Compound & Symmetry & Case & Theory & Remark & Result & measured \\
\hline
Ca2CdGe & Fmmm & -1% uniaxial strain along [001] & revPBE & - & volume 26.6 Å^3/atom & - \\
orthorhombic ordered BaZr₀.₅Ti₀.₅O₃ & Pmm2, orthorhombic & at 2 GPa & GGA-PBEsol & doubtful & average electron effective mass 0.88 mₑ & - \\
tetragonal ordered Ca₀.₅Sr₀.₅GeO₃ & P4/mmm, tetragonal & - & HSE03 & - & calculated direct gap E_g,dir 2.452 eV & - \\
tetragonal Cs₂AuAlI₆ & P4/mmm, tetragonal & - & GGA-PBEsol & doubtful: it includes the strain energy of another functional's geometry & formation enthalpy -1.04 eV atom⁻¹ & - \\
hexagonal ErP₂ & P6/mmm, hexagonal & - & GGA-PBEsol & - & net magnetization 0.79 μB per atom & - \\
V3Co4NiSi4 & Pm & -0.8% biaxial strain in the (001) plane & PET-OMat-S (machine-learned potential) & - & volume 11.8 Å^3/atom & - \\
In2PAs & P-4m2 & - & GFN1-xTB (tight binding) & - & volume 27.2 Å^3/atom & - \\
trigonal PbSi₂ & P3m1, trigonal & - & GGA-PBE & - & N(E) within ~0.4 eV of E_F 0.242 states/eV per atom & - \\
orthorhombic Hf₃SnO₈ & Pmm2, orthorhombic & +2% uniaxial strain along [100] & HSE06@PBE & - & calculated direct gap E_g,dir 4.178 eV & - \\
stage-1 rubidium graphite & - & at 8 GPa & GGA-PBE & - & volume 12.0 Å^3/atom & - \\
hexagonal ordered Mo₀.₅W₀.₅Te₂ & P6̄m2, hexagonal & - & PET-OMat-S (machine-learned potential) & doubtful: it includes the strain energy of another functional's geometry & formation enthalpy -0.17 eV atom⁻¹ & - \\
Ti & Fm-3m & - & r2SCAN meta-GGA & - & N(E) within ~0.2 eV of E_F 1.561 states/eV per atom; average v_F 3.489 10⁵ m/s; Voigt–Reuss–Hill shear modulus 39.22 GPa; Young's modulus (Voigt–Reuss–Hill average) 105.3 GPa; stiffness matrix element C11 135.1 GPa; stiffness matrix element C12 99.92 GPa & Ti (alpha, P63/mmc): Young's modulus = 105 GPa (polycrystal); Ti (phase not stated): shear modulus = 44 GPa (298 K, from measured Young's modulus and Poisson's ratio, impulse excitation) \\